Computed values

The etch step (*C)SiH3 → *CH + SiH2(g) (SiH2 leaving; once the site has reacted with 2 H2) on hydrogen-terminated 4H-SiC(0001) with one Si-H bond per top-layer Si atom (in-plane cell area of 0.98 nm²) was studied in rev-vdW-DF2//r2SCAN+rVV10 (remark: r2SCAN+rVV10 missed its lab check on desorption; may include the relief of strain in an etched pit; on the hexagonally stacked one of this polytype's two terraces), where its reaction energy to separated products equals 1.27 eV.

the reaction Al(N(CH3)2)3* + ZrF4* → Al(N(CH3)2)3F* + ZrF3* on Al-terminated D023-ZrAl3(110) was studied in rev-vdW-DF2 (remark: this method puts whole depositions too far uphill), where its Δ_rE for separately adsorbed species equals 0.94 eV.

Within rev-vdW-DF2, the reaction SiH2Cl2* → SiH2Cl* + Cl* on Si-terminated Mo3Si(110) precovered with 8.9 Cl per nm² (1.35 nm² cell) (remark: not checked against measurements; it may split as it lands; the layer rearranges into a higher form than its reference, and a lower one may exist) is found to have a Δ_rE for separately adsorbed species of 1.92 eV.

Within rev-vdW-DF2, the Langmuir–Hinshelwood step acac(a) + H2O(a) → Hacac(a) + OH(a) over Rh(100) (Hacac: acetylacetone (enol), acac: acetylacetonate) (remark: not checked against measurements) is found to have a Δ_rE for separately adsorbed species of -0.34 eV.

Pt(CH3)2(CO)2* dissociation into Pt(CH3)(CO)2* and CH3* on Pt(111) was studied in r2SCAN+rVV10//rev-vdW-DF2 (remark: this method puts whole depositions too far uphill; a ligand is bound by another atom than usual), where its Δ_rE for separately adsorbed species equals -0.44 eV.

Within optB88-vdW//rev-vdW-DF2, CCHCHCHCHCC(ads) → CHCHCHC(ads) + CHCC(ads) on Al/Cu-terminated θ CuAl2(101) (remark: not checked against measurements; the surface itself rearranges) is found to have a Δ_rE for separately adsorbed species of 0.26 eV.

Within rev-vdW-DF2, the WSi2(112) surface reaction Si3H8* → SiH3SiHSiH3* + H* (tetragonal structure, Si-terminated slab, 14.5 at./nm² of preadsorbed Si) (A = 1.24 nm²) (remark: not checked against measurements; the surface itself rearranges; the layer rearranges into a lower form than its reference; an adsorbed state may be short-lived; the search may have missed a lower arrangement of the layer) is found to have a Δ_rE for separately adsorbed species of -1.22 eV.

the elementary step CHCHCHCHC* → CCHCHCHC* + H* at the Al/Ru-terminated (110) surface of RuAl was studied in r2SCAN+rVV10//rev-vdW-DF2 (remark: not checked against measurements; the slab's lower magnetic state isn't used), where its Δ_rE for separately adsorbed species equals -0.72 eV.